Simulation summary

wurtzite ZnO(10-10) bearing 11.9 F per nm² after fluorination, surface Zn atom (bonded to 3 F and O, and to Cl of the adsorbate; 1.4 Å below the adsorbate-free surface's top heavy atom) beside reacted SiH2Cl2 (split into ClFH2Si (with F from the slab, with no bond to the surface) and Cl (on Zn)), at a coverage of 0.75/nm²; r2SCAN+rVV10 (remark: the surface is metastable, as it has a lower form; other products may be lower); length of the shortest zinc–fluorine bond: 1.94 angstrom; longest Zn–F bond length: 2.17 angstrom; length of the Zn–O bond: 2.02 angstrom; surface–adsorbate Zn–Cl bond length: 2.31 angstrom